Task: estimate the optB88-vdW//rev-vdW-DF2 result for the reaction Ir(hfac)(CO)2* → Ir(hfac)(CO)* + CO* on Ir(111) precovered with 15.5 Zn per nm² (1.61 nm² cell, hfac: hexafluoroacetylacetonate) (remark: the same calculation in rev-vdW-DF2 missed its lab check on clean surfaces' barriers).
Answer: ETS − EIS, with the adsorbed reactant as initial state 1.29 eV and ETS − E(gas-phase reactant) -0.04 eV

Task: estimate the optB88-vdW//rev-vdW-DF2 result for the step Mo((CH3)3CN)2(N(CH3)2)2* ⟶ Mo((CH3)3CN)(N(CH3)2)2* + (CH3)3CN* over Mo(321) bearing 9.0 × 10¹⁴ NH cm⁻² (1.67 nm² cell) (remark: the same calculation in rev-vdW-DF2 missed its lab check on clean surfaces' barriers; the layer rearranges into a higher form than its reference, and a lower one may exist; it may split as it lands; the barrier may be far too high, as the path may not begin at the reactant's lowest pose; the search may have missed a lower arrangement of the layer; DFT didn't follow the whole path).
Answer: ETS − EIS, with the adsorbed reactant as initial state 2.56 eV

Task: estimate the RPBE//rev-vdW-DF2 result for the reaction Al(Me-amd)(CH3)* → Al(CH3)* + Me-amd* on Al/Cu-terminated η2-CuAl(001) (axes b < c < a) (Me-amd: N,N'-dimethylacetamidinate) (remark: the saddle has no imaginary mode on a rigid slab).
Answer: ETS − EIS, with the adsorbed reactant as initial state 0.78 eV

Task: estimate the r2SCAN+rVV10//rev-vdW-DF2 result for the fragmentation of adsorbed C2H5 into CH3 and CH2 adspecies on Al-terminated NiAl(100) (remark: the same calculation in rev-vdW-DF2 missed its lab check).
Answer: ETS − EIS, with the adsorbed reactant as initial state 1.81 eV

Q: What does RPBE//rev-vdW-DF2 give for the reaction MoH2(cyclo[CCHCHCHCH])(Cp)* → MoH2(Cp)* + cyclo[CCHCHCHCH]* on Si-terminated Mo5Si3(110)?
A: The ETS − EIS, with the adsorbed reactant as initial state is 0.08 eV.

Q: What does rev-vdW-DF2 give for the reaction MoCl5* → MoCl4* + Cl* on Si-terminated tetragonal MoSi2(112) precovered with 5.6 I per nm² (1.24 nm² cell) (remark: this method missed its lab check on clean surfaces' barriers; the surface itself rearranges; the layer rearranges into a higher form than its reference, and a lower one may exist; the search may have missed a lower arrangement of the layer)?
A: The ETS − EIS, with the adsorbed reactant as initial state is 0.35 eV and the reverse activation energy relative to the separately adsorbed products is 0.46 eV.

Task: estimate the RPBE//rev-vdW-DF2 result for the surface reaction Al(CH3)2Cl(a) → Al(CH3)2(a) + Cl(a) on the Al termination of Al3Ti(110) in the presence of 17.1 preadsorbed Al atoms per nm² (1.4 nm² cell).
Answer: ETS − EIS, with the adsorbed reactant as initial state 0.30 eV and ETS − E(gas-phase reactant) 0.10 eV

Q: What does r2SCAN+rVV10//rev-vdW-DF2 give for the reaction Co(iPr-amd)2* → Co(iPr-amd)* + iPr-amd* on Si-terminated CoSi2(111) precovered with 6.1 H per nm² (1.49 nm² cell, iPr-amd: N,N'-diisopropylacetamidinate) (remark: the same calculation in rev-vdW-DF2 missed its lab check on clean surfaces' barriers; the barrier may be far too high, as the path may not begin at the reactant's lowest pose; a lower path may have been missed; may be bound too weakly, as this method favours another spin)?
A: The ETS − EIS, with the adsorbed reactant as initial state is 0.92 eV.

Task: estimate the r2SCAN+rVV10//rev-vdW-DF2 result for the reaction IrCl* → Ir* + Cl* on Al/Ir-terminated IrAl(110) precovered with 3.9 I per nm² (1.02 nm² cell) (remark: the same calculation in rev-vdW-DF2 missed its lab check on clean surfaces' barriers).
Answer: ETS − EIS, with the adsorbed reactant as initial state 0.63 eV, reverse activation energy relative to the separately adsorbed products 0.26 eV and transition-state destabilisation relative to the clean surface, both energies referenced to the gas (positive = less stable) 0.30 eV

Q: What does RPBE//rev-vdW-DF2 give for the reaction Sc(N(CH3)2)3* → Sc(N(CH3)2)2* + N(CH3)2* on Al/Sc-terminated Al3Sc(111) precovered with 6.9 CH3 per nm² (2.03 nm² cell) (remark: getting through the layer probably has a higher barrier; the reactant is unbound in this method, so this means little)?
A: The ETS − EIS, with the adsorbed reactant as initial state is 2.30 eV.

Task: estimate the r2SCAN+rVV10//rev-vdW-DF2 result for the decomposition of surface-bound SiH(CH3)3 to surface-bound Si(CH3)3 and H on Ru(0001) with 5.9 coadsorbed CH3 per nm² (1.02 nm² cell) (remark: the same calculation in rev-vdW-DF2 missed its lab check on clean surfaces' barriers; an adsorbed state may be short-lived).
Answer: ETS − EIS, with the adsorbed reactant as initial state 0.15 eV

Q: What does r2SCAN+rVV10//rev-vdW-DF2 give for the reaction Co(CO)3(NO)* → Co(CO)3* + NO* on Al/Co-terminated CoAl(110) precovered with 4.4 CO per nm² (0.91 nm² cell) (remark: the same calculation in rev-vdW-DF2 missed its lab check on clean surfaces' barriers; the saddle has no imaginary mode on a rigid slab; the slab's lower magnetic state isn't used)?
A: The ETS − EIS, with the adsorbed reactant as initial state is 0.32 eV and the ETS − E(gas-phase reactant) is -2.85 eV.